Simulation summary

Task: estimate the r2SCAN with HSE06 band edges result for a Cr_Zn center in ordered Mg0.25Zn0.75Se in P-43m (alloy with an ordered atomic arrangement) (remark: a charge may not be stable; this method missed its lab check).
Answer: highest stable charge q 2 e

Task: estimate the r2SCAN meta-GGA result for the (F_O + V_Zn) complex in zinc monoxide (total magnetic moment 2 μB for q = +1 and 1 μB for q = 0) (remark: one charge would lose its carrier to a band; depends on the cell's size; such values missed their lab check).
Answer: emission bandwidth at 0 K for electron capture by a center of charge +1 0.29 eV

Q: What does HSE06 on r2SCAN geometries give for an O atom (bonded to 4 In at 2.11 to 2.24 Å) (the lower in coupling of 2 such) in amorphous In-Zn oxide (In:Zn = 2:1) (defect-free, quenched sample 7) (remark: such values missed their lab check; a learned potential made the glass)?
A: The ¹⁷O quadrupole coupling constant (C_Q) is 1.59 MHz.

Task: estimate the DD-r2SCAN + one-dimensional multiphonon theory with HSE06 coupling result for the (B_Ga + Li_Ga) complex in gallium mononitride (spin state with total moment 1 μB for defect charge +1 and 0 μB for defect charge 0, metastable form of the defect at charge +1) (remark: the same atoms are lower as another defect; from an extrapolated curve; such values missed their lab check badly, and real capture can be far faster).
Answer: direct MPE hole capture cross section at 300 K (initial charge 0) 2.3e-15 cm²

Q: What does transition-state theory on r2SCAN+rVV10 give for the reaction Si-O + HCl → Si-Cl + H-O of one molecule with one Si-O bond in BPSG with an atomic ratio B:P:Si = 3:2:14 (modeled as Si28B6P4O75) (local geometry of one site picked for a low-energy final state: 1.6 Å bond from the attacked Si (4 O ligands) to the leaving O (bound to 1 B and 1 Si, 140° apart)) (remark: not checked against measurements; the glass is a bond-switching model; rough, as the saddle's unstable mode wasn't resolved; no tunnelling or back reaction)?
A: The log10(A/s⁻¹) at 900 °C (ZPE term included in A) is 11.7.

Task: estimate the RPBE result for elemental ruthenium in Fm-3m (biaxial tension, εxx = εyy, σzz = 0, z ⊥ (100)) (remark: not checked against measurements; in r2SCAN an instability sets in before the peak).
Answer: theoretical biaxial strength at the first true-stress peak 31.2 GPa and biaxial engineering strain ε_peak corresponding to the peak stress 11.4 %

Q: What does DD-r2SCAN give for the (Be_Ga + Mg_Ga) complex in β-gallium sesquioxide (ground-state configuration in each charge state) (remark: not checked against measurements)?
A: The lowest principal elastic dipole moment at charge 0 (positive sign: defect expands the lattice) is -1.9 eV, the intermediate eigenvalue of the elastic dipole tensor in charge state 0 (positive for lattice expansion) is 0.2 eV and the largest principal value of the elastic dipole tensor in charge state 0 (positive for lattice expansion) is 2.7 eV.

Q: What does DFT (PBEsol) give for the band of the symmetric C-H stretch of CH2 bonded to C and Ru (2 modes per cell) at the reacting site after the step Ru(dmbd)(CO)3 → Ru(dmbd)(CO)2* + CO (dmbd = 2,3-dimethylbutadiene) on OH-terminated α-Al2O3(0001) with 15.3 bridging OH nm⁻² (1.4 nm² surface cell) (remark: the product may have lower forms)?
A: The bond length averaged over the stretching bonds is 1.099 angstrom.

Q: What does r2SCAN+rVV10 give for the reaction Si-O + HCl → Si-Cl + H-O of one molecule with one Si-O bond in HfSiO4 in the amorphous state (single site chosen for a low-energy product: bond length 1.6 Å, Si under attack with 4 O neighbors, departing O with 2 Si neighbors and a bond angle of 130°) (remark: this method missed its lab check on reaction energies; a learned potential made the glass; the search is unsure in glasses with a metal; the molecule splits at another bond first; the attacked bond doesn't fully break)?
A: The ΔrE relative to the infinitely separated molecule and glass, negative if exoergic is -0.64 eV.

Task: estimate the rev-vdW-DF2//r2SCAN+rVV10 result for SiH(NMe2)3 adsorbed on fluorinated bixbyite Y2O3(111), with 3.1 bridging F per nm² (molecularly adsorbed at 0.52 per nm²) (remark: not checked against measurements).
Answer: electronic adsorption energy ΔE_ads, exothermic negative -1.04 eV

Task: estimate the r2SCAN+rVV10//rev-vdW-DF2 result for the reaction CHC* → CH* + C* on Al/Cu-terminated η2-CuAl(001) (axes b < c < a) (remark: not checked against measurements).
Answer: ΔE of reaction with adsorbates at infinite separation 0.22 eV

Q: What does r2SCAN+rVV10//rev-vdW-DF2 give for surface decomposition of CHCHCHC* to CCHCHC* + H* on the Al termination of Ni2Al3(10-11) (remark: the same calculation in rev-vdW-DF2 missed its lab check)?
A: The intrinsic activation energy of the surface step, from the adsorbed reactant is 1.73 eV.

Q: What does LDA on r2SCAN+rVV10 geometries give for a substrate-free ZrO2 film 5 cation layers thick, cut parallel to the (211) plane of the antipolar Pbca crystal (4 O replaced with 4 NH per face per 91 Å² surface unit cell, indices based on a 10.1 × 5.3 × 5.1 Å unit cell) (remark: not checked against measurements)?
A: The surface formation energy (mean of both faces, relative to the crystal and free NH3 and H2O at 0 K) is 2.13 J/m^2, the relative energy ΔE with the bulk m-phase (P21/c) and isolated NH3 and H2O at 0 K as reference states is 631.9 meV per cation, the total energy of the corresponding bulk phase relative to the bulk m-phase (P21/c) is 26.4 meV per cation and the substitution energy relative to the clean slab, per O replaced by NH, with NH3 as reactant and H2O as by-product (negative if exothermic) is 0.989 eV.

Q: What does r2SCAN+rVV10//rev-vdW-DF2 give for Cu(P(CH3)3)Cp adsorbed on Al-terminated θ-CuAl2(001) precovered with 6.6 CH3 per nm² (supercell area of 1.83 nm²) (remark: the same calculation in rev-vdW-DF2 missed its lab check on clean surfaces)?
A: The formation energy (against Cu(P(CH3)3)Cp(g)) is -0.47 eV.

Q: What does HSE06//r2SCAN+rVV10 give for the removal of one surface atom as PF3(g) on initially bare InP(110), after adsorbing 20.4 F per nm² (1.47 nm² cell) (remark: not checked against measurements; a rebuilt layer, which a real surface needn't reach; an upper bound)?
A: The E_rem, lowest value among the sites found, any ligands sourced from the surface is -0.10 eV.

Task: estimate the r2SCAN on HSE06 geometries result for the (Au_Si + Sb_Si) complex in elemental silicon (charge -1, spin 1/2, about Cs symmetry, nucleus: Si with 4 Si at 2.32 to 2.36 Å, 3.84 Å from the atom with the most spin, mean of 2 alike) (remark: the isotropic part lacks core polarization).
Answer: isotropic hyperfine interaction with the ²⁹Si nucleus -21.7 MHz and ²⁹Si dipolar hyperfine coupling T (A∥ = a_iso + 2T) -2.63 MHz